Calculated properties

* IrAl [Pm-3m], free-standing 1.33 nm diameter [111] nanowire, 54 atoms per repeat, as Al27Ir27: r2SCAN meta-GGA (remark: not checked against measurements; magnetic here, unlike the bulk, perhaps spuriously) excess energy with respect to bulk at 0 K 0.626 eV per atom, energy relative to bulk, normalised to the nominal surface area (T = 0 K) 2.49 J/m²